## AlN (P63mc) with Te on 1.39% of the N sites (6.7×10²⁰ cm⁻³), periodic array of neutral dopants, at the undoped r2SCAN lattice, a competing form, site symmetry 3m
r²SCAN results
remark: not checked against measurements
energy relative to the preferred form with site symmetry m: 0.44 eV
interatomic distance from Te averaged over its first nearest neighbors (1NN): 2.436 Å
smallest first-neighbour distance around tellurium: 2.426 Å
maximum nearest-neighbour distance of Te: 2.467 Å
Te offset from the regular lattice position: 0.07 Å
total moment μ_tot per dopant: 0.92 μB

## Si3Ge (P-4m2) with N on 1.04% of the Si sites (3.8×10²⁰ cm⁻³), ordered alloy, periodic array of neutral dopants, site beside 4 Si, at the undoped r2SCAN lattice, a competing form, site symmetry -42m
r²SCAN results
remark: not checked against measurements
energy relative to the preferred form with site symmetry m: 0.29 eV
interatomic distance from N averaged over its first nearest neighbors (1NN): 2.046 Å
N offset from the regular lattice position: 0.00 Å

## P63mc ZnO containing 2.6×10²¹ cm⁻³ of Ge_Zn substitutional defects (6.25% of Zn sites), periodic array of neutral dopants, at the undoped r2SCAN lattice, a competing form, site symmetry 3m
r²SCAN results
remark: not checked against measurements
energy relative to the preferred form with site symmetry m: 0.39 eV
interatomic distance from Ge averaged over its first nearest neighbors (1NN): 2.135 Å
smallest first-neighbour distance around germanium: 1.978 Å
maximum nearest-neighbour distance of Ge: 2.607 Å
Ge offset from the regular lattice position: 0.11 Å